DFT results

The Al vacancy (V_Al) in theta-Al₂O₃ (in its lowest form at each charge) was studied in DFT-HSE06 (remark: a doubtful state; not checked against measurements), where its defect relaxation volume in charge state -3 at EF = E_VBM equals -0.5 Å3, its relaxation volume (charge state -3, electron reservoir at the CBM) equals -22.3 Å3, its linear strain dependence of the formation energy under in-plane biaxial tension on (001), defect charge -3, Fermi level pinned at the valence band edge equals 210 meV/% and its dE_f/dε (uniaxial stress ∥ [100], tensile ε > 0, q = -3, EF = E_VBM) equals -30 meV/%. Sc replacing Hf (Sc_Hf) in ordered Hf₀.₅Zr₀.₅O₂ [Pc] (an ordered alloy, in its lowest form at each charge) was studied in DFT-HSE06 (remark: not checked against measurements), where its defect relaxation volume in charge state -1 at EF = E_VBM equals 0.8 Å3, its relaxation volume (charge state -1, electron reservoir at the CBM) equals -1.0 Å3, its linear strain dependence of the formation energy under in-plane biaxial tension on (001), defect charge -1, Fermi level pinned at the valence band edge equals -2 meV/% and its dE_f/dε (uniaxial stress ∥ [100], tensile ε > 0, q = -1, EF = E_VBM) equals 23 meV/%. Ge replacing N (Ge_N) in AlN (in its lowest form at each charge) was studied in DFT-r2SCAN (remark: not checked against measurements), where its V_rel (q = 0) equals 18.6 Å3, its strain derivative of the formation energy in charge state 0 under tensile biaxial strain in the (001) plane equals -344 meV/%, its dE_f/dε for uniaxial stress ∥ [100] (ε > 0 in tension, q = 0, min. over orientations) equals -162 meV/% and its highest slope of formation energy vs. tensile strain among defect orientations, uniaxial stress along [100], charge 0 equals -103 meV/%. Ni replacing Si (Ni_Si) in 4H-CSi [P6₃mc] (in its lowest form at each charge) was studied in DFT-HSE06 (remark: not checked against measurements), where its defect relaxation volume in charge state -2 at EF = E_VBM equals 4.9 Å3, its relaxation volume (charge state -2, electron reservoir at the CBM) equals 4.2 Å3, its linear strain dependence of the formation energy under in-plane biaxial tension on (001), defect charge -2, Fermi level pinned at the valence band edge equals -30 meV/% and its dE_f/dε (uniaxial stress ∥ [100], tensile ε > 0, q = -2, EF = E_VBM) equals -12 meV/%. Within DFT-HSE06, Si on Al's site in zinc-blende AlAs [F-43m] (in its lowest form at each charge) (remark: not checked against measurements) is found to have a defect relaxation volume in charge state +1 at EF = E_VBM of -4.3 Å3, a relaxation volume (charge state +1, electron reservoir at the CBM) of -7.7 Å3, a linear strain dependence of the formation energy under in-plane biaxial tension on (001), defect charge +1, Fermi level pinned at the valence band edge of 21 meV/% and a dE_f/dε (uniaxial stress ∥ [110], tensile ε > 0, q = +1, EF = E_VBM) of 10 meV/%. The As–C complex (As_Si–C_Si) in Si (in its lowest form at each charge) was studied in DFT-r2SCAN (remark: the pair may not be bound), where its defect relaxation volume in charge state +1 at EF = E_VBM equals -20.6 Å3, its relaxation volume (charge state +1, electron reservoir at the CBM) equals -23.4 Å3, its linear strain dependence of the formation energy under in-plane biaxial tension on (001), defect charge +1, Fermi level pinned at the valence band edge equals 158 meV/%, its rate of change of the formation energy with uniaxial-stress tensile strain along [110], q = +1, Fermi energy at the valence band edge, lowest value over orientations equals 68 meV/% and its max. dE_f/dε over orientations (uniaxial stress ∥ [110], tensile ε > 0, q = +1, EF = E_VBM) equals 79 meV/%. The V_Si–F complex in CoSi [P2₁3] (F next to 6 Co and 3 Si) was studied in DFT-r2SCAN (remark: rough, from a coarse k-mesh), where its relaxation volume equals 2.3 Å3. Within DFT-r2SCAN, Ta replacing Si (Ta_Si) in β-N₄Si₃ (in its lowest form at each charge) (remark: not checked against measurements) is found to have a defect relaxation volume in charge state +1 at EF = E_VBM of 9.3 Å3, a relaxation volume (charge state +1, electron reservoir at the CBM) of 11.6 Å3, a linear strain dependence of the formation energy under in-plane biaxial tension on (001), defect charge +1, Fermi level pinned at the valence band edge of -190 meV/%, a rate of change of the formation energy with uniaxial-stress tensile strain along [100], q = +1, Fermi energy at the valence band edge, lowest value over orientations of -94 meV/% and a max. dE_f/dε over orientations (uniaxial stress ∥ [100], tensile ε > 0, q = +1, EF = E_VBM) of -27 meV/%. Within DFT-HSE06, the F–vacancy complex (F_O–V_O) in tetragonal GeO₂ (in its lowest form at each charge) (remark: not checked against measurements) is found to have a V_rel (q = 0) of 9.8 Å3. The Mg–N complex (Mg_Ti–N_O) in anatase (O₂Ti) (in its lowest form at each charge) was studied in DD-r2SCAN (remark: not checked against measurements), where its V_rel (q = 0) equals 11.8 Å3. The Si–vacancy complex (Si_Hf–V_Hf) in monoclinic HfO₂ (in its lowest form at each charge) was studied in DFT-HSE06 (remark: not checked against measurements), where its defect relaxation volume in charge state -3 at EF = E_VBM equals 7.2 Å3 and its relaxation volume (charge state -3, electron reservoir at the CBM) equals 7.0 Å3. Within DFT-HSE06, Cd replacing Si (Cd_Si) in α-quartz O₂Si (in its lowest form at each charge) (remark: not checked against measurements) is found to have a defect relaxation volume in charge state -2 at EF = E_VBM of 24.1 Å3, a relaxation volume (charge state -2, electron reservoir at the CBM) of -9.5 Å3, a linear strain dependence of the formation energy under in-plane biaxial tension on (001), defect charge -2, Fermi level pinned at the valence band edge of -108 meV/%, a rate of change of the formation energy with uniaxial-stress tensile strain along [100], q = -2, Fermi energy at the valence band edge, lowest value over orientations of -76 meV/% and a max. dE_f/dε over orientations (uniaxial stress ∥ [100], tensile ε > 0, q = -2, EF = E_VBM) of -3 meV/%. The H–H complex (Hᵢ–Hᵢ) in C-type O₃Y₂ (in its lowest form at each charge) was studied in DD-r2SCAN (remark: not checked against measurements), where its V_rel (q = 0) equals 5.2 Å3, its (dE_f/dε_∥)_min over orientations, (001) biaxial strain, tension positive, q = 0 equals -67 meV/%, its largest (most positive or least negative) strain derivative of the formation energy among defect orientations, (001) biaxial tension, q = 0 equals -17 meV/%, its dE_f/dε for uniaxial stress ∥ [110] (ε > 0 in tension, q = 0, min. over orientations) equals -48 meV/% and its highest slope of formation energy vs. tensile strain among defect orientations, uniaxial stress along [110], charge 0 equals -2 meV/%. Interstitial Na in monoclinic ZrO2 [P21/c] (in the lowest form on its migration path) was studied in DFT-PBEsol (remark: a rival form or path lies close; not checked against measurements), where its defect relaxation volume in charge state +1 at EF = E_VBM equals 8.4 Å3 and its relaxation volume (charge state +1, electron reservoir at the CBM) equals 9.4 Å3. A Cu-vacancy complex (Cu_Ti–V_Ti) in alpha-Ti (in the lowest form on its migration path) was studied in RPBE (remark: a rival form or path lies close; the same calculation in PBEsol missed its lab check), where its relaxation volume equals -12.3 Å3. Zn on Al's site in L12 Al3Sc [Pm-3m] was studied in RPBE (remark: not checked against measurements), where its relaxation volume equals -0.7 Å3, its minimum dE_f/dε over defect orientations for biaxial tensile strain in the (001) plane equals 2 meV/%, its biaxial strain coefficient of the defect formation energy ((001) plane, tensile positive), highest value over all orientations equals 8 meV/%, its strain sensitivity of the defect formation energy under [100] uniaxial tensile stress, signed minimum over orientations equals 1 meV/% and its maximum ∂E_form/∂ε over orientations, uniaxial tension along [100] with lateral relaxation equals 5 meV/%. Within DFT-PBEsol, C replacing Si (C_Si) in C54 Si₂Ti (remark: not checked against measurements) is found to have a relaxation volume of -7.2 Å3, a rate of change of formation energy with (001) in-plane biaxial tensile strain of 82 meV/% and a slope of defect formation energy vs. axial tensile strain, uniaxial stress in the [100] direction of 23 meV/%. A Na substitutional (Na_C) in cubic diamond (C) (in its lowest form at each charge) was studied in DFT-HSE06 (remark: the spin is unsure), where its defect relaxation volume in charge state +1 at EF = E_VBM equals 10.4 Å3, its relaxation volume (charge state +1, electron reservoir at the CBM) equals 11.3 Å3, its linear strain dependence of the formation energy under in-plane biaxial tension on (001), defect charge +1, Fermi level pinned at the valence band edge equals -538 meV/% and its dE_f/dε (uniaxial stress ∥ [110], tensile ε > 0, q = +1, EF = E_VBM) equals -266 meV/%. Within DFT-r2SCAN, the Mg–vacancy complex (Mg_Ga–V_Ga) in GaN (in the lowest form on its migration path) (remark: the pair may not be bound; a rival form or path lies close; an unsure charge correction; not checked against measurements) is found to have a defect relaxation volume in charge state -4 at EF = E_VBM of 8.6 Å3 and a relaxation volume (charge state -4, electron reservoir at the CBM) of -14.3 Å3. Cd replacing Mo (Cd_Mo) in tetragonal MoSi₂ was studied in DFT-r2SCAN (remark: not checked against measurements), where its relaxation volume equals 9.5 Å3, its rate of change of formation energy with (001) in-plane biaxial tensile strain equals -267 meV/% and its slope of defect formation energy vs. axial tensile strain, uniaxial stress in the [100] direction equals -102 meV/%. Within DFT-PBEsol, F replacing N (F_N) in NTi (remark: not checked against measurements) is found to have a relaxation volume of 4.3 Å3, a rate of change of formation energy with (001) in-plane biaxial tensile strain of -129 meV/% and a slope of defect formation energy vs. axial tensile strain, uniaxial stress in the [100] direction of -54 meV/%. Within DFT-r2SCAN, interstitial Ti in NiSi2 [Fm-3m] (remark: the real crystal may never be dilute in its defects) is found to have a defect relaxation volume (192-site supercell) of 13.5 Å3, a d_min(defect–Si) of 2.46 Å and a Bader charge on the Ti point-defect atom of 1.08 e. Interstitial Ge in zinc-blende SiGe [F-43m] (an ordered alloy, in its lowest form at each charge) was studied in DFT-r2SCAN (remark: not checked against measurements), where its defect relaxation volume in charge state +2 at EF = E_VBM equals 20.2 Å3, its relaxation volume (charge state +2, electron reservoir at the CBM) equals 14.6 Å3, its linear strain dependence of the formation energy under in-plane biaxial tension on (001), defect charge +2, Fermi level pinned at the valence band edge equals -138 meV/% and its dE_f/dε (uniaxial stress ∥ [110], tensile ε > 0, q = +2, EF = E_VBM) equals -67 meV/%. Within DFT-r2SCAN, N trapped at a vacancy of Cu in CuAl2 [I4/mcm] (N next to 4 Al) (remark: rough, from a coarse k-mesh) is found to have a relaxation volume of 0.2 Å3.